1. AsCl3 in R-3, pressure: 6 GPa: rev-vdW-DF2 lowest zone-centre optic mode frequency (negative when imaginary) 67.94 1/cm
2. Cr3Nb7 in C2/m: SevenNet-l3i5 (machine-learned potential) (remark: doubtful: it relaxed to a cell whose proportions differ from the given one's by over 8%) lowest zone-centre optic mode frequency (negative when imaginary) 75.93 1/cm
3. Zn6Te5Se in C2/m: SevenNet-0 (machine-learned potential) lowest zone-centre optic mode frequency (negative when imaginary) -58.20 1/cm
4. NiVSi in P-62m: HSE06 (remark: not the ground state) lowest zone-centre optic mode frequency (negative when imaginary) 180.6 1/cm
5. Mo4WNb3 in P4/mmm: PBEsol lowest zone-centre optic mode frequency (negative when imaginary) 64.39 1/cm
6. Al3In2P5 in R3m: GFN1-xTB (tight binding) lowest zone-centre optic mode frequency (negative when imaginary) 35.95 1/cm
7. SnPt2Mn in Fm-3m: PET-OMat-S (machine-learned potential) lowest zone-centre optic mode frequency (negative when imaginary) 47.55 1/cm
8. Co6IrMo in P4/mmm: SevenNet-0 (machine-learned potential) lowest zone-centre optic mode frequency (negative when imaginary) 117.0 1/cm
9. Hf3SiO in Cmcm: MACE-MPA-0 (machine-learned potential) lowest zone-centre optic mode frequency (negative when imaginary) 68.58 1/cm
10. CoGdGe3 in I4mm: PBEsol lowest zone-centre optic mode frequency (negative when imaginary) 95.54 1/cm
11. Ag2Lu in P6/mmm: PET-MAD-S 1.6 (machine-learned potential) lowest zone-centre optic mode frequency (negative when imaginary) 60.06 1/cm
12. Pb2AgAu8 in C2/m: PET-OMAD-S (machine-learned potential) lowest zone-centre optic mode frequency (negative when imaginary) 34.23 1/cm
13. PbSi5Ge6 in C222: PET-OMat-S (machine-learned potential) lowest zone-centre optic mode frequency (negative when imaginary) 54.56 1/cm
14. C7Cl5N in Pc: PET-MAD-S 1.6+D3(BJ) (machine-learned potential) lowest zone-centre optic mode frequency (negative when imaginary) 15.72 1/cm
15. Au3Mo in Pmmn: EAM (force field) lowest zone-centre optic mode frequency (negative when imaginary) 48.95 1/cm
16. Nb2MoCr2N5 in P1: PET-OMat-S (machine-learned potential) lowest zone-centre optic mode frequency (negative when imaginary) 68.02 1/cm